Compound & System & Theory & Remark & Result \\
\hline
bare TiN(100) slab & reaction Mo(cht)(CO)3 → C10H7MoO3* + H* (by C-H scission, on the surface's metal atoms; Mo(cht)(CO)3 = tricarbonyl(cycloheptatriene)molybdenum) at a full inhibitor layer of aniline (bound by aniline → C6H6N* + ½ H2; 4.5 per nm²), slab cell with a surface area of 1.78 nm² & optB88-vdW//r2SCAN+rVV10 & not checked against measurements; from a constrained structure, not a true saddle; other bonds change too & transition-state level, with the zero of energy at the separated reactants 4.09 eV; activation energy E$_a$ referenced to the adsorbed state 4.73 eV; change in transition-state energy on inhibition, inhibited minus uninhibited, most favourable site on each surface 4.54 eV \\
a-HfO$_2$ with a surface OH coverage of 6.7 per nm² & reaction O-H* + Hf(NMe2)4 → O-Hf(NMe2)3* + HNMe2 (Hf(NMe2)4 = tetrakis(dimethylamido)hafnium) at a full inhibitor layer of FC6H4NH2 (bound by FC6H4NH2 + OH* → C6H5NF* + H2O; 3.3 per nm²), less one molecule per cell,, slab cell with a surface area of 1.19 nm² & ωB97M-V//r2SCAN+rVV10 & not checked against measurements; one patch of a glass that a learned potential made & transition-state level, with the zero of energy at the separated reactants -0.57 eV; activation energy E$_a$ referenced to the adsorbed state 0.74 eV; change in transition-state energy on inhibition, inhibited minus uninhibited, most favourable site on each surface 1.56 eV; E(adsorbed products) − E(separated reactants) -1.80 eV; reaction energy from the separated reactants to the separated products -1.57 eV \\
clean ruthenium (0001) surface & reaction [C3H5O]* + Ru(tmm)(CO)3 → [C3H5O]Ru(tmm)(CO)2* + CO (Ru(tmm)(CO)3 = tricarbonyl(trimethylenemethane)ruthenium) at a full inhibitor layer of acetone (bound by acetone → C3H5O* + ½ H2; 4.4 per nm²), less one molecule per cell,, slab cell with a surface area of 1.57 nm² & r2SCAN+rVV10 & not checked against measurements; a lower path may exist; the top may be a constrained point on the way into the layer & transition-state level, with the zero of energy at the separated reactants -0.22 eV \\
clean copper (111) surface & reaction HfCpCl3 → Hf(C5H5)Cl2* + Cl* (HfCpCl3 = trichloro(cyclopentadienyl)hafnium) at a full inhibitor layer of acetic acid (bound by AcOH → C2H3O2* + ½ H2; 6.7 per nm²), less one molecule per cell,, slab cell with a surface area of 1.48 nm² & rev-vdW-DF2//r2SCAN+rVV10 & not checked against measurements; the inhibitors move aside, over an unknown barrier; the top may be a constrained point on the way into the layer & transition-state level, with the zero of energy at the separated reactants -0.52 eV; change in transition-state energy on inhibition, inhibited minus uninhibited, most favourable site on each surface 0.06 eV \\